First-principles data

Task: estimate the PBEsol result for the (100) surface of Hf2Ni2Sn (P42/mnm) (14.0 Å film).
Answer: mean density of states in a window of roughly ±0.4 eV centred on EF 0.607 states/eV per atom

Q: What does optB86b-vdW give for Al₂InN₃(100) surface (Imm2, #44) (9.6 Å thick)?
A: The ionisation energy is 5.49 eV.

Q: What does PBEsol give for Fe_Nb in a sheet of NbTe₂ (site fraction 1/12)?
A: The vacuum work function is 5.02 eV.

Q: What does r²SCAN give for a (010) film of BeS₂Zn (≈7-Å-thick layer, film plane {110} in the underlying cubic frame, outermost S exchanged for Te)?
A: The E_vac − E_CBM is 3.03 eV.

Q: What does OFR2 give for Pd?
A: The theoretical E_gap is 0.00 eV.
When it is measured, the band gap is 0 eV (a metal, no gap).

Task: estimate the PBEsol result for Ir_V in scheelite-type O₄VY (with 25% iridium) (remark: doubtful).
Answer: theoretical maximum bandgap in the neighbourhood of the Fermi energy 0.733 eV
Measurements on undoped O4VY (I41/amd) find an optical gap of 4.0 eV (absorption edge, approximate).

Task: estimate the r²SCAN result for Fe_Mo in Cr3Si-type AlMo₃ (with 16.7% iron).
Answer: cell length a 4.878 Å, ⟨dNN⟩ (dopant site, 14-fold coordination) 2.832 Å and relative change in volume per atom -4.033 %

Q: What does PBEsol give for Al₆IrSi₂(10-10) surface (P-62m, #189) (5.8 Å thick)?
A: The γ_surf is 1.10 J m-2.

Q: What does r²SCAN give for Na_Ca in Ca₂S₄Si (Fddd, #70) (site fraction 1/8) (remark: doubtful: the moment doesn't fit the electron count, so bands are partly filled on this k-mesh)?
A: The total magnetization of the cell is 0.530 μB and the max. atomic spin moment ms is 0.093 μB.

Q: What does PBEsol give for Al_Si in Si₃Zr₅ (P-31m, #162) (site fraction 1/18)?
A: The energy of substitution is 1.45 eV.

Q: What does r²SCAN+D3(BJ) give for Vac_Ca× in Al₄Ca₃Pd₄ (I-42m, #121) (33-atom host supercell)?
A: The mean density of states in a window of roughly ±0.4 eV centred on EF is 0.454 states/eV per atom.

Task: estimate the TASK result for a neutral Tc interstitial in KTcCl3 (Cc) (40-atom cell).
Answer: total magnetization of the cell 1 μB and max. atomic spin moment ms 1.192 μB

Q: What does PBEsol give for Se_N in CCrMo₂N₂ (P-6m2, #187) (site fraction 1/8) (remark: doubtful)?
A: The energy of substitution is 3.32 eV.

Q: What does MACE-MPA-0 (machine-learned potential) give for AsCaO₈PSr₂ (R3m, #160)?
A: The V/N is 13.5 Å³/atom.

Q: What does LDA give for vacancy-ordered double perovskite Br₆Rb₂Sn?
A: The ΔEf is -1.52 eV/atom.

Q: What does r²SCAN+D3(BJ)-ATM+SOC give for InRu₂Zn₁₁ (C2, #5) (large pair separation)?
A: The mean density of states in a window of roughly ±0.4 eV centred on EF is 0.357 states/eV per atom.

Q: What does r²SCAN give for Mn₇Nb₆(10-11) surface (R-3m, #166) (8.2 Å thick) (remark: doubtful)?
A: The vacuum work function is 4.14 eV.

Q: What does LDA+SOC give for L12 Mn₃Sb(111) surface (Pm-3m, #221) (8.7 Å thick)?
A: The total magnetic moment per atom is 1.90 μB/atom.

Q: What does HISS give for K substituting for Ba in BaSr3Pd (Pm-3m) (1 in 8)?
A: The mean density of states in a window of roughly ±0.4 eV centred on EF is 0.726 states/eV per atom.

Q: What does HSE06 give for Vac_Zn× (site 3 of 5) in IrSr₂Zn₇ (P-4m2, #115) (30-atom cell, μi = μi(pure element)) (remark: doubtful: it includes the strain energy of another functional's geometry)?
A: The formation energy E_f is 0.97 eV.

Q: What does HSE06 give for Au substituting for Co in Heusler MnCo2Si (Fm-3m) (1 in 16)?
A: The mean density of states in a window of roughly ±0.4 eV centred on EF is 0.255 states/eV per atom, the spin polarization P close to the Fermi level is 21.18 %, the total magnetization of the cell is 42.29 μB and the max. atomic spin moment ms is 3.566 μB.

Task: estimate the optB88-vdW result for Pt substituting for Pd in Y3PdAg2 (P-3m1) (1 in 6) (remark: doubtful: it includes the strain energy of another functional's geometry).
Answer: energy of substitution -0.94 eV

Task: estimate the TM result for ordered Ga₀.₈Al₀.₂Sb (F222, #22).
Answer: mean density of states in a window of roughly ±0.4 eV centred on EF 0.401 states/eV per atom

Q: What does PBEsol give for a (110) film of BiIrTh (~7 Å thick)?
A: The vacuum work function is 3.64 eV.

Q: What does r²SCAN give for the (11-20) surface of KAuCl2 (P63/mmc) (12.4 Å film)?
A: The average nearest-neighbor distance is 2.476 Å, the film thickness measured between the outermost atomic centers is 9.695 Å and the shortest nearest-neighbor distance is 2.269 Å.

Task: estimate the mBEEF result for Cl₂Mg₂Te (R-3m, #166) (remark: doubtful: it includes the strain energy of another functional's geometry).
Answer: ΔEf -1.54 eV/atom

Task: estimate the MACE-MPA-0 (machine-learned potential) result for AuGa₄Mg₂Sr₂Zn₃ (Cm, #8).
Answer: bulk elastic modulus 49 GPa

Q: What does MACE-MPA-0 (machine-learned potential) give for InTi₃ (Pmmn, #59)?
A: The ΔEf is -0.14 eV/atom.

Task: estimate the HSE06 result for a neutral Te-on-Pb antisite in Pb2CdSe2Te (P-3m1) (24-atom cell).
Answer: theoretical maximum bandgap in the neighbourhood of the Fermi energy 0.865 eV and theoretical HOMO-LUMO gap 0.865 eV

Task: estimate the PET-OMat-S+D3(BJ) (machine-learned potential) result for Vac_S× (next to 3 Ti) in ordered Hf₀.₅Ti₀.₅S₂ (P2₁/m, #11) (36-atom cell, μi = μi(pure element)).
Answer: formation energy E_f 2.05 eV

Q: What does HSE06 give for As substituting for P (site 2 of 3) in La2Pd3AuP4 (C222) (1 in 12)?
A: The mean density of states in a window of roughly ±0.4 eV centred on EF is 0.267 states/eV per atom.

Q: What does r²SCAN give for AgGa₆Sr (P4/mmm, #123)?
A: The V/N is 20.3 Å³/atom.